rev-vdW-DF2//r2SCAN+rVV10 gives the reaction InMe3 → InMe2* + Me* (dissociative adsorption) on bare Cu2O(111) (1.24 nm² cell) (remark: r2SCAN+rVV10 missed its lab check on barriers; a lower path may exist; a more strongly bound state lies off this path; the gas binds more strongly elsewhere, from where a barrier would be higher; the reference surface relaxed to a lower form; the surface rearranged as it relaxed) a reaction barrier with respect to the adsorbed initial state of 0.35 eV. r2SCAN with HSE06 band edges gives Y on Zr's site in ZrO2 (P42/nmc) (remark: this method missed its lab check) an upper limit of the stable charge-state range of 1 e and a lowest stable defect charge state of -1 e. rev-vdW-DF2 predicts that H adsorbed on W(110) (the most weakly bound atom of an adsorbed layer of 10.5 H atoms/nm² (6 per cell), with the others left on the surface, most stable site) has a largest H-induced displacement of a host atom (all H atoms in the cell combined) of 0.07 Å and a H-induced host strain energy (supercell total for all H atoms) of 0.08 eV. r2SCAN+rVV10 gives the reaction Al-O-H* + Zr(NMe2)4 → Al-O-Zr(NMe2)3* + HNMe2 (next cycle's ligand exchange; following O-H* + AlMe3 → O-AlMe2* + CH4 and then O-AlMe2* + H2O → O-AlMe(OH)* + CH4 and then O-AlMe(OH)* + H2O → O-Al(OH)2* + CH4; the grafted Al is bonded to one O and one OH of the surface) on low-cristobalite SiO2(101) carrying 4.9 single (Q³) SiOH groups per 100 Å² (1.63 nm² cell) (remark: other bonds change too; the starting surface has a lower form) a saddle-point distance R(H···N) of the bond formed in the reaction of 1.50 Å, a saddle-point distance R(Zr···O) of the bond formed in the reaction of 2.18 Å, a saddle-point distance R(O···H) of the bond broken in the reaction of 1.10 Å, a saddle-point distance R(Zr···N) of the bond broken in the reaction of 2.20 Å and a lower bound on the imaginary frequency of the transition state of 601 1/cm.